- LaGe₂ (lanthanum digermanide) (P-3m1, trigonal): GGA-PBEsol magnetic moment per atom 0.0 μ_B/atom
- B₂Ti₆W (Cmmm, orthorhombic): r²SCAN formation enthalpy -0.3 eV/atom
- La2NiH6 (P21/m): HSE calculated electronic band gap 1.4 eV
- Se₂TlY (P-3m1, trigonal): HSE calculated minimum vertical gap between the valence and conduction bands 2.53 eV, calculated density 6.32 g/cm^3 [experiment: Se2TlY (monoclinic): density 6.34 g/cm³ (X-ray)]